DFT results

## ZrO₂ (polar orthorhombic Pca2₁) doped with Fe on 12.5% of the cation sublattice and charge-balanced by vacancies on 3.12% of O sites, no applied stress, one SQS realization with cell contents Zr₂₈Fe₄O₆₂
r²SCAN+rVV10 results
remark: not checked against measurements
Hill bulk modulus, BH: 179 GPa
arithmetic mean of the Voigt and Reuss shear moduli: 82 GPa

## polar orthorhombic (Pca21) ZrO2 with Zn on 9.38% of the cation sites and compensating vacancies on 4.69% of the O sites, stress-free, one quasi-random Zr29Zn3O61 cell
PBEsol results
remark: not checked against measurements
Hill bulk modulus, BH: 192 GPa
arithmetic mean of the Voigt and Reuss shear moduli: 80 GPa

## Pca21-phase Hf₀.₅Zr₀.₅O₂ with yttrium on 6.25% of its cation sites, 1.56% of its O sites vacant to compensate and a further 3.12% vacant without compensation, no applied stress, one SQS realization with cell contents Hf₁₅Zr₁₅Y₂O₆₁
HSE06 results
remark: not checked against measurements
Hill bulk modulus, BH: 201 GPa
arithmetic mean of the Voigt and Reuss shear moduli: 99 GPa

## Pca2₁ Hf₀.₅Zr₀.₅O₂ with Ga on 12.5% and Ta on 12.5% of the cation sites, no applied stress, one SQS realization with cell contents Hf₁₂Zr₁₂Ga₄Ta₄O₆₄
r²SCAN results
remark: not checked against measurements; the polar phase is strongly distorted; uncertain, as one strain is very soft
Hill bulk modulus, BH: 140 GPa
arithmetic mean of the Voigt and Reuss shear moduli: 69 GPa

## HfO₂ (polar orthorhombic Pca2₁) doped with Y on 18.8% of the cation sublattice and charge-balanced by vacancies on 4.69% of O sites, no applied stress, one SQS realization with cell contents Hf₂₆Y₆O₆₁
r²SCAN results
remark: not checked against measurements; the polar phase is strongly distorted
Hill bulk modulus, BH: 207 GPa
arithmetic mean of the Voigt and Reuss shear moduli: 91 GPa

## monoclinic P21/c Hf₀.₅Zr₀.₅O₂ with 3.12% cation-site Mn doping and 1.56% of O sites vacant for charge compensation, no applied stress, one SQS realization with cell contents Zr₁₆Hf₁₅MnO₆₃
r²SCAN+rVV10 results
remark: not checked against measurements
Hill bulk modulus, BH: 184 GPa
arithmetic mean of the Voigt and Reuss shear moduli: 94 GPa

## charge-compensated W-doped polar orthorhombic Hf₀.₅Zr₀.₅O₂ (Pca2_1) with W on 6.25% and vacancies on 3.12% of the cation sites, no applied stress, one SQS realization with cell contents Zr₁₅Hf₁₄W₂O₆₄
HSE06 results
remark: not checked against measurements
Hill bulk modulus, BH: 159 GPa
arithmetic mean of the Voigt and Reuss shear moduli: 96 GPa

## Pca2₁ HfO₂ with Al on 6.25% and V on 6.25% of the cation sites, no applied stress, one SQS realization with cell contents Hf₂₈Al₂V₂O₆₄
r²SCAN+rVV10 results
remark: not checked against measurements; uncertain, as one strain is very soft
Hill bulk modulus, BH: 175 GPa
arithmetic mean of the Voigt and Reuss shear moduli: 83 GPa

## polar orthorhombic HfO₂ (space group 29) with a cation-site Sn fraction of 6.25%, no applied stress, one SQS realization with cell contents Hf₃₀Sn₂O₆₄
PBEsol results
remark: not checked against measurements
Hill bulk modulus, BH: 209 GPa
arithmetic mean of the Voigt and Reuss shear moduli: 111 GPa

## P42/nmc tetragonal modification of Hf₀.₇₅Zr₀.₂₅O₂, no applied stress, one SQS realization with cell contents Hf₂₄Zr₈O₆₄
r²SCAN+rVV10 results
remark: not checked against measurements
Hill bulk modulus, BH: 206 GPa
arithmetic mean of the Voigt and Reuss shear moduli: 75 GPa

## HfO₂ (polar orthorhombic Pca2₁) doped with Ba on 6.25% of the cation sublattice and charge-balanced by vacancies on 3.12% of O sites, no applied stress, one SQS realization with cell contents Hf₃₀Ba₂O₆₂
HSE06 results
remark: not checked against measurements
Hill bulk modulus, BH: 182 GPa
arithmetic mean of the Voigt and Reuss shear moduli: 98 GPa

## Pca2₁ ZrO₂ with Y on 6.25% and Nb on 6.25% of the cation sites, no applied stress, one SQS realization with cell contents Zr₂₈Y₂Nb₂O₆₄
r²SCAN results
remark: not checked against measurements
Hill bulk modulus, BH: 195 GPa
arithmetic mean of the Voigt and Reuss shear moduli: 102 GPa

## tetragonal (P42/nmc) Hf0.5Zr0.5O2 with Mn on 9.38% of the cation sites and compensating vacancies on 4.69% of the O sites, stress-free, one quasi-random Zr15Hf14Mn3O61 cell
r²SCAN+rVV10 results
remark: not checked against measurements; the tetragonal cell is distorted, and is tetragonal only on average
Hill bulk modulus, BH: 196 GPa
arithmetic mean of the Voigt and Reuss shear moduli: 66 GPa

## monoclinic (P21/c) ZrO₂ where La and Gd occupy 6.25% and 6.25% of the cation sites and compensating vacancies occupy 3.12% of the O sites, no applied stress, one SQS realization with cell contents Zr₂₈La₂Gd₂O₆₂
r²SCAN+rVV10 results
remark: not checked against measurements
Hill bulk modulus, BH: 160 GPa
arithmetic mean of the Voigt and Reuss shear moduli: 81 GPa

## HfO₂ (polar orthorhombic Pca2₁) doped with Tb on 12.5% of the cation sublattice and charge-balanced by vacancies on 3.12% of O sites, no applied stress, one SQS realization with cell contents Hf₂₈Tb₄O₆₂
r²SCAN results
remark: not checked against measurements
Hill bulk modulus, BH: 204 GPa
arithmetic mean of the Voigt and Reuss shear moduli: 92 GPa

## t-phase HfO₂ (P42/nmc) with 9.38% Sr (cation-site basis) and 4.69% compensating O vacancies (O-site basis), no applied stress, one SQS realization with cell contents Hf₂₉Sr₃O₆₁
r²SCAN+rVV10 results
remark: not checked against measurements; the tetragonal cell is distorted, and is tetragonal only on average
Hill bulk modulus, BH: 210 GPa
arithmetic mean of the Voigt and Reuss shear moduli: 81 GPa